Computed values

Crystal	Space group	Functional	Mean atomic volume [Å3/atom]
Co2ZnIn	Pmmm	DFT-r2SCAN	14.1